Q: What does DFT (r2SCAN) give for a (105) slab of Lu₃Ag₂Zn₂ intermetallic [I4/mmm, #139]?
A: The surface energy σ is 1.38 J m-2.

Task: estimate the DFT (r2SCAN) result for a Cu₂SiSe₃(100) slab [Cc, #9].
Answer: surface energy σ 0.34 J m-2

Task: estimate the r2SCAN+rVV10 result for a (310) slab of cesium lanthanum telluride CsLaTe₄ [P4/nbm, #125].
Answer: surface energy σ 0.48 J m-2

Task: estimate the DFT (r2SCAN) result for a (111) slab of manganese iron silicide MnFe₆Si [Pm3̄, #200].
Answer: surface energy σ 2.09 J m-2

Q: What does DFT (PBEsol) give for a Pd₂IrSbTe₂(019) slab [Pnma, #62] (remark: perhaps lowered by a distortion)?
A: The surface energy σ is 0.80 J m-2.

Task: estimate the DFT (r2SCAN) result for a Sc₄Zr₂Cu₈Be₁₂Zn₃(101) slab [I4/mmm, #139].
Answer: surface energy σ 2.05 J m-2

Q: What does r2SCAN+U+rVV10 give for a Cu₂B₂O₅(100) slab [C2/m, #12]?
A: The surface energy σ is 0.36 J m-2.

Q: What does DFT (r2SCAN) give for a (111) slab of strontium zirconium oxide Sr₃Zr₂O₆ [Cmc2₁, #36]?
A: The surface energy σ is 0.97 J m-2.

Q: What does DFT (r2SCAN) give for a Sr₈Hf₃Ge₅O₂₄(211) slab [Pm3̄m, #221]?
A: The surface energy σ is 1.63 J m-2.

Task: estimate the DFT (r2SCAN) result for a K₂NbO₃F(105) slab [I4mm, #107].
Answer: surface energy σ 0.64 J m-2

Q: What does DFT (r2SCAN) give for a (0001) slab of Co₃Be₂Al intermetallic [P3̄m1, #164] (spin-unpolarized)?
A: The surface energy σ is 3.29 J m-2.

Q: What does DFT (r2SCAN) give for a magnesium sulphate(301) slab [I4̄, #82] (remark: perhaps lowered by a distortion)?
A: The surface energy σ is 0.54 J m-2.